compound & space group & system & theory & remark & result \\
\hline
CH3CH(CH3)NC(CH2)NC(CH3)CH3* → CH3CH(CH3)NC(CH2)NC(CH2)CH3* + H*, Al/Cu-terminated η2-CuAl(001), axes b < c < a & - & - & rev-vdW-DF2 & this method missed its lab check; the barrier may be far too high, as the path may not begin at the reactant's lowest pose & activation energy from the adsorbed reactant 0.80 eV \\
tetragonal GeO2 & - & nitrogen-nitrogen pair (N_O–N_O), charge 0, spin 1, about C2h symmetry, nucleus: O with 3 Ge at 1.88 to 1.92 Å, 2.69 Å from the atom with the most spin, mean of 4 alike & PBEsol on HSE06 geometries & - & isotropic hyperfine parameter a for ¹⁷O -2.38 MHz; axial component of the ¹⁷O hyperfine tensor, (A∥ − A_iso)/2 -2.32 MHz; ¹⁷O quadrupole coupling constant 7.47 MHz; N↑ − N↓ in the atom's Voronoi cell 0.026 electrons \\
polar Pca2_1 Hf0.5Zr0.5O2(001) slab between the Ta faces of two TaN(111) electrodes shorted together & - & 8 cation planes thick, ordered alloy, rock-salt TaN strained to fit the film, abrupt single-domain model, polarization counted from cubic fluorite, with 1 O added for each outermost cation at its top interface, at the bottom electrode & PBEsol with a finer k-mesh on r2SCAN+rVV10 geometries & the same calculation in r2SCAN+rVV10 missed its lab check; an electrode reconstructed; includes any change in the interface's bonding & n-type SBH difference between polarization states (away from minus toward the electrode) -0.72 eV \\
rearranged amorphous Si3N4 with NH2 and NH groups & - & one impact of a neutral 25 eV Ne atom, normal incidence, impact line 1.12 Å from a N atom 4.2 Å below the top and 0.41 Å from a Si atom 5.2 Å below the top, slab at 0 K & r2SCAN molecular dynamics & one trajectory, not a mean; a learned potential made the glass & peak recoil kinetic energy of any single H atom in the slab 0.35 eV \\
gaseous SeMeBr & - & name: bromo(methyl)selenium & binary-encounter-Bethe (BEB) theory on G0W0 levels//ωB97X-D3(BJ) & not checked against measurements & total electron-impact ionization cross section at 70 eV 12.0 Å²; total electron-impact ionization cross section at 100 eV 11.2 Å²; total electron-impact ionization cross section at 200 eV 8.37 Å²; total electron-impact ionization cross section at 500 eV 4.68 Å²; total electron-impact ionization cross section at 1000 eV 2.78 Å² \\
rutile SnO2 & - & molybdenum substituting for tin (Mo_Sn), charge 0, spin 1, about C2h symmetry, nucleus: Sn with 6 O at 2.06 to 2.08 Å, 3.2 Å from the atom with the most spin, mean of 2 alike & r2SCAN on HSE06 geometries & - & N↑ − N↓ in the atom's Voronoi cell 0.016 electrons \\
tetragonal WSi2 & I4/mmm & S trapped at a vacancy of Si, S neighbouring 5 W and 9 Si, vacancy creation included, S from H2S precursor giving off H2, Si removed to its elemental phase & r2SCAN+rVV10 on rescaled r2SCAN geometries & not checked against measurements; vacancy energies converge slowly with the cell's size in this crystal & heat of solution without zero-point correction 2.12 eV; ZPE-corrected solution energy (ZPE from r2SCAN) 2.04 eV \\
3C-SiC & - & nickel substituting for silicon (Ni_Si), 3C polytype, charge -1, spin 3/2, about Td symmetry, nucleus: C with 4 Si at 1.88 to 1.90 Å, 4.76 Å from the atom with the most spin, mean of 12 alike & r2SCAN on HSE06 geometries & in a test radical the isotropic part was over 25% off the all-electron value & isotropic ¹³C hyperfine coupling constant 4.50 MHz; ¹³C anisotropic hyperfine parameter b (A∥ = a + 2b) 0.83 MHz \\
(CH3)3CN-precovered Mo(321) (3.0 (CH3)3CN per nm²) with adsorbed BH3 & - & 1.67 nm² surface supercell & rev-vdW-DF2 & this method missed its lab check on clean surfaces; the layer rearranges into a lower form than its reference; the search may have missed a lower arrangement of the layer & surface binding energy of the adsorbate, E_b (negative if bound) -3.12 eV \\
a-InGaZnO (In:Ga:Zn = 10:1:1) & - & O atom (bonded to 3 In and 1 Ga; 2.98 Å from the defect) at interstitial H (charge +1; as a hydroxyl; nearest metals In at 2.4 Å, In at 2.6 Å, In at 2.7 Å, In at 2.8 Å and In at 3.1 Å) & LAK on r2SCAN geometries & such values missed their lab check; a learned potential made the glass & NQCC C_Q for ¹⁷O -2.58 MHz \\
a-In-Ga-O (cation ratio In:Ga = 1:2) & - & Ga atom (bonded to 5 O; to 4 O without the defect; 3.81 Å from the defect) at interstitial H (charge +1; as a hydroxyl; nearest metals Ga at 2.5 Å, Ga at 2.6 Å, Ga at 2.8 Å, Ga at 2.9 Å and In at 3.1 Å) & r2SCAN meta-GGA & not checked against measurements; a learned potential made the glass; includes a lasting rearrangement of the glass; without the cell's charged background, about 0.2 eV higher per unit of positive charge; with the core hole its sign may differ & Ga 1s binding energy shift without final-state effects, relative to the Ga average in the defect-free film -0.05 eV; initial-state gallium 1s core-electron binding energy minus that of the same atom without the defect 0.21 eV \\
H-terminated Ge(001)-(2×1) & - & reaction H* + H* → H2(g) (recombinative desorption) at neighbouring atoms of two dimers in one row (Ge-H and Sn-H), surface cell area 2.56 nm² & RPBE//r2SCAN+rVV10 & not checked against measurements & E_rxn to fully separated products 0.66 eV; ΔE_rxn (adsorbed products, before desorption) 0.69 eV; desorption energy E_des (gaseous product) -0.02 eV \\
C on Si's site near the interface of nitrided SiO2 on the polar faces of 4H-SiC & - & 1.1 Å into the 4H-SiC from interface 2, the C face, (000-1), of 4H-SiC against nitrided SiO2, at a site bonded to 2 C + 2 N & HSE06 hybrid DFT & one site in one model; this method missed its lab check & effective Hubbard correlation energy U of the defect at charge -2 1.78 eV \\
α-cristobalite SiO2(101) surface with 4.9 single silanol groups per nm² & - & band of the bend of OH bonded to Hf and Si (mixed with the wag of NH2 bonded to Hf and N; one mode per cell) at the reacting site after the step O-HfCl3* + N2H4 → O-HfCl2(NHNH2)* + HCl (earlier: HfCl4 binds at O-H and loses Cl as HCl), 1.6 nm² supercell & r2SCAN+rVV10 & such values missed their lab check in r2SCAN+rVV10; the product may have lower forms & wave number (harmonic) 1064 cm-1 \\
reaction Hf(cyclo[CCHCHCHCH])(Cp)* → Hf(cyclo[CCHCHCHCH])* + (Cp)* on Hf/N-terminated HfN(100) & - & - & RPBE//rev-vdW-DF2 & DFT didn't follow the whole path & activation energy from the adsorbed reactant 1.17 eV \\
gaseous CoI & - & name: cobalt monoiodide & G0W0@ωB97X-D3(BJ)//ωB97X-D3(BJ) & not checked against measurements & ionisation energy of occupied level 7, counted from the highest, degenerate levels grouped 10.4 eV; ionisation energy of occupied level 8, counted from the highest, degenerate levels grouped 11.1 eV; ionisation energy of occupied level 9, counted from the highest, degenerate levels grouped 11.4 eV; ionisation energy of occupied level 10, counted from the highest, degenerate levels grouped 20.0 eV \\